Simulation summary

| Formula | Space group | Theory | Result |
|---|---|---|---|
| TaMoSSe₃ | #156 | r2SCAN+SOC | mean density of states in a window of roughly ±0.2 eV centred on E_F 0.390 states/eV per atom |
| NaLiIn₂Te₄ | #82 | HSE06 hybrid DFT | calculated direct band gap 2.172 eV |